Simulation summary

Q: What does DFT-PBEsol give for neutral Liᵢ in Cd₂Zn₄S₅Se (Cm, monoclinic) (36-atom cell, from the pure elements)?
A: The formation energy is -0.11 eV.

Task: estimate the PET-OMAD-S (machine-learned potential) result for neutral Pᵢ in Zr₅P₂Se₄ (C2/m, monoclinic) (33-atom cell, from the pure elements) (remark: doubtful: it includes the strain energy of another functional's geometry).
Answer: formation energy 1.22 eV

Task: estimate the DFT (r2SCAN) result for neutral Ru_Sc in ScNbRuRh (F-43m, cubic) (32-atom cell, from the pure elements).
Answer: formation energy 1.79 eV

Q: What does DFT (LDA) give for neutral V_Ti in titanium(IV) sulfide (I4/m, tetragonal) (36-atom cell, S-rich) (remark: doubtful: it includes the strain energy of another functional's geometry)?
A: The formation energy is 1.75 eV.

Q: What does DFT-PBEsol give for neutral V_Au (6-fold site) in Au₅AgGa₂ (I4/mcm, tetragonal) (32-atom cell, from the pure elements)?
A: The formation energy is 0.22 eV.

Q: What does DFT-PBEsol give for neutral Al_As (next to 1 Al and 3 Ga) in GaAlNAs (Cm, monoclinic) (36-atom cell, from the pure elements)?
A: The formation energy is 1.51 eV.

Q: What does BEEF-vdW give for neutral V_Zn (site 1 of 3) in La₂Zn₄InGa₃ (P-4m2, tetragonal) (30-atom cell, from the pure elements) (remark: doubtful: it includes the strain energy of another functional's geometry)?
A: The formation energy is 1.20 eV.

Q: What does r2SCAN+D3(BJ) give for neutral v_Ga in V₃GaN (Cmcm, orthorhombic) (30-atom cell, from the pure elements)?
A: The formation energy is 2.85 eV.